| Formula | Case | Functional | Calculated band gap [eV] |
|---|---|---|---|
| molybdenum diselenide (MoSe2) | isolated sheet, -2% biaxial strain in its plane | LDA | 1.50 |